1. O7Sn2Sr3 [I4/mmm], mobile electrons: r2SCAN with spin–orbit coupling S at carrier concentration 1e+18 cm⁻³ and T = 600 K -451 μV/K, S at carrier concentration 1e+19 cm⁻³ and T = 600 K -257 μV/K, S at carrier concentration 1e+20 cm⁻³ and T = 600 K -97 μV/K
2. CaCrO12P3Ti [R3c], evaluated at temperature T = 300 K: r2SCAN+U third-order force as a percentage of the second-order force for classical thermal displacements 13, 4ph percentage of the scattering rate of heat-carrying modes 30, wave-like tunneling share of κL in percent 44
3. AgPbSm [P63mc]: HSE06 intrinsic carrier concentration ni at T = 300 K 3e+20 per cm³, intrinsic carrier concentration ni at T = 600 K 3.2e+20 per cm³, intrinsic carrier concentration ni at T = 900 K 3.6e+20 per cm³
4. CaF8LiU [I-4]: r2SCAN+U averaged Li self-IFC 62 N/m, averaged Ca self-IFC 135 N/m, averaged U self-IFC 505 N/m, averaged F self-IFC 106 N/m
5. C6H12N6O10Zn [P-1]: r2SCAN+rVV10 rms displacement u_rms of O along [100] at T = 298 K 0.182 Å, √⟨u_b²⟩ of O at 298 K 0.153 Å, u_rms,∥c(O, 298 K) 0.150 Å, rms displacement u_rms of N along [100] at T = 298 K 0.146 Å, √⟨u_b²⟩ of N at 298 K 0.128 Å, u_rms,∥c(N, 298 K) 0.125 Å
6. SrPd4P2 [P42/mnm]: r²SCAN intrinsic resistivity at 300 K 50.0 micro-ohm cm
7. GePdS3 [C2/m], mobile electrons: HSE06 with spin–orbit coupling S at carrier concentration 1e+18 cm⁻³ and T = 900 K -680 μV/K, S at carrier concentration 1e+19 cm⁻³ and T = 900 K -483 μV/K, S at carrier concentration 1e+20 cm⁻³ and T = 900 K -291 μV/K, S at carrier concentration 1e+21 cm⁻³ and T = 900 K -134 μV/K
8. LaOPZn [P4/nmm]: r2SCAN with spin–orbit coupling (remark: The undoped crystal's own electrons and holes change the coefficient by 10 μV/K or more up to 10¹⁸ per cm³ at 900 K, and the second set's often at heavier doping and lower temperature too. Those values hang on the gap, and on giving electrons and holes the same relaxation time. r2SCAN usually makes a gap too narrow. HSE06 gives these bands a gap of 1.40 eV) undoped electrical conductivity over relaxation time at 600 K 0.0011 ×10¹⁸ per Ω m s, undoped electrical conductivity over relaxation time at 900 K 0.035 ×10¹⁸ per Ω m s